- BaCu(CO3)F2 (Pbcm): DFT-r2SCAN effective density of valence states at 300 K 2.3e+20 per cm³, distance to the next valence band of its spin 0.00 eV, distance to the valence top of the other spin 0.32 eV
- C6H14ClGdN10O7 (P-1): r²SCAN+rVV10 effective density of valence states at 300 K 7.9e+20 per cm³, distance to the next valence band of its spin 0.01 eV, distance to the valence top of the other spin 0.01 eV
- Ni2MnGeO6 (R3): r²SCAN+U effective density of valence states at 300 K 1.9e+20 per cm³, distance to the next valence band of its spin 0.00 eV, distance to the valence top of the other spin 0.82 eV
- CePaN2Te (I4mm): DFT-r2SCAN effective density of valence states at 300 K 3.1e+21 per cm³, distance to the next valence band of its spin 1.26 eV, distance to the valence top of the other spin 1.31 eV
- Tl3WF6 (C2/m): r²SCAN+U effective density of valence states at 300 K 1.6e+20 per cm³, distance to the next valence band of its spin 0.11 eV, distance to the valence top of the other spin 2.29 eV
- CuMg2Nb2O8 (C2/c): DFT-r2SCAN effective density of valence states at 300 K 5e+20 per cm³, distance to the next valence band of its spin 0.09 eV, distance to the valence top of the other spin 0.46 eV
- Na3Bi2CrSe6 (C2/m): r²SCAN+rVV10 effective density of valence states at 300 K 5.9e+19 per cm³, distance to the next valence band of its spin 0.16 eV, distance to the valence top of the other spin 0.02 eV
- RbPa2Br8 (P-1): r²SCAN+rVV10 effective density of valence states at 300 K 3.4e+20 per cm³, distance to the next valence band of its spin 0.26 eV
- MnInWO6 (P42nm): r²SCAN+U effective density of valence states at 300 K 1e+20 per cm³, distance to the next valence band of its spin 0.00 eV, distance to the valence top of the other spin 1.01 eV
- RbNiPdF6 (C2): r²SCAN+U effective density of valence states at 300 K 1.1e+21 per cm³, distance to the next valence band of its spin 1.02 eV, distance to the valence top of the other spin 0.88 eV
- MgOsF6 (R-3): DFT-r2SCAN effective density of valence states at 300 K 5e+20 per cm³, distance to the valence top of the other spin 0.63 eV
- Fe2Ti3Sn(PO4)6 (P1): r²SCAN+U effective density of valence states at 300 K 1e+21 per cm³, distance to the next valence band of its spin 0.02 eV, distance to the valence top of the other spin 2.67 eV